First-principles data

Re incorporated on the Pb sublattice (RePb) in orthorhombic PbZrO3 (on the 4h site with 8 O neighbours at a mean 2.73 Å, in the growth that favours it most, with chemical potentials relative to the elements of 0 eV for Re and -0.02 eV for Pb) was studied in r2SCAN with HSE06 band edges (remark: an unsure finite-size correction; not checked against measurements), where its formation energy with Fermi level at valence band top (charge +5) equals -6.43 eV.

Ru incorporated on the Y sublattice (RuY) in C-type Y2O3 (on the 8a site with 6 O neighbours at a mean 2.28 Å, in the growth that favours it most, with chemical potentials relative to the elements of 0 eV for Ru and -6.74 eV for Y) was studied in r2SCAN with HSE06 band edges (remark: an unsure finite-size correction; not checked against measurements), where its formation energy with Fermi level at valence band top (charge +4) equals -3.79 eV and its formation energy with Fermi level at valence band top (charge -4) equals 21.32 eV.

Te incorporated on the As sublattice (TeAs) in luzonite Ga0.75Al0.25As (an ordered alloy, in the growth that favours it most, with chemical potentials relative to the elements of -0.89 eV for Te and -0.9 eV for As) was studied in r2SCAN with HSE06 band edges + a hydrogenic model with r2SCAN's band mass (remark: not checked against measurements), where its formation energy with Fermi level at valence band top (charge 0) equals 1.33 eV.

Within r2SCAN+rVV10 with HSE06 band edges, Nb incorporated on the Sb sublattice (NbSb) in stibnite Sb2S3 (#62) (on the 4c site with 5 S neighbours at a mean 2.70 Å, in the growth that favours it most, with chemical potentials relative to the elements of -2.69 eV for Nb and 0 eV for Sb) (remark: not checked against measurements) is found to have a formation energy with Fermi level at valence band top (charge -4) of 7.69 eV and a formation energy with Fermi level in mid gap of 1.08 eV.

Sb incorporated on the Te sublattice (SbTe) in rhombohedral Bi2Te3 (on the 6c site with 3 Bi + 2 Te neighbours at a mean 3.36 Å, in the growth that favours it most, with chemical potentials relative to the elements of 0 eV for Sb and -0.43 eV for Te) was studied in r2SCAN+rVV10 with HSE06 band edges (remark: not checked against measurements), where its formation energy with Fermi level at valence band top (charge +1) equals 0.66 eV, its formation energy with Fermi level at valence band top (charge -1) equals 0.75 eV and its formation energy with Fermi level in mid gap equals 0.32 eV.

Within r2SCAN with HSE06 band edges, the Pd interstitial (Pd_i) in Ta3N5 (#63) (with chemical potentials relative to the elements of -0.16 eV for Pd) (remark: a lower state may be missing; not checked against measurements) is found to have a formation energy with Fermi level at valence band top (charge +4) of -1.11 eV, a formation energy with Fermi level at valence band top (charge +3) of -0.76 eV, a formation energy with Fermi level at valence band top (charge +2) of -1.19 eV, a formation energy with Fermi level at valence band top (charge +1) of 0.13 eV, a formation energy with Fermi level at valence band top (charge 0) of 1.46 eV and a formation energy with Fermi level in mid gap of 1.08 eV.

Zn incorporated on the Dy sublattice (ZnDy) in Dy2O3 (#206) (on the 8a site with 6 O neighbours at a mean 2.28 Å, in the growth that favours it most, with chemical potentials relative to the elements of -2.18 eV for Zn and -7.83 eV for Dy) was studied in r2SCAN with HSE06 band edges (remark: the guest's 4f shell is frozen; not checked against measurements), where its formation energy with Fermi level at valence band top (charge -2) equals 9.56 eV.

Within r2SCAN with HSE06 band edges, B incorporated on the Sn sublattice (BSn) in inverse spinel Zn2SnO4 (#91) (in the growth that favours it most, with chemical potentials relative to the elements of -5 eV for B and -3.41 eV for Sn) (remark: not checked against measurements) is found to have a formation energy with Fermi level at valence band top (charge +2) of 1.21 eV, a formation energy with Fermi level at valence band top (charge +1) of 2.19 eV, a formation energy with Fermi level at valence band top (charge -1) of 4.45 eV and a formation energy with Fermi level in mid gap of 2.81 eV.